Simulation summary

compound  symmetry  theory  colour CIELAB (L*)  colour CIELAB (a*)  colour CIELAB (b*)  colour CIELAB (C*)
Ba$_{2}$P$_{4}$Pd$_{5}$  #69  r²SCAN  72  -3  8  9
Cu3Zn2Ga8  P2/m  r²SCAN  91  0.00  0.00  0.00